formula	space group	system	theory	remark	result
VAg8	I4/mmm	-	LDA	doubtful: it includes the strain energy of another functional's geometry	formation energy 0.20 eV per atom
LiCoCl3	Cmc21	spins alternating (001) planes	HSE06+D3(BJ)	-	net magnetic moment 0.00 μB per atom
Rb3KSr2Pb2	Pm	-	AM05	-	density of states within about 0.2 eV of the Fermi level 0.566 states/eV per atom
Ga5N2PAs2	R3m	-	MACE-MPA-0 (machine-learned potential)	-	formation energy -0.18 eV per atom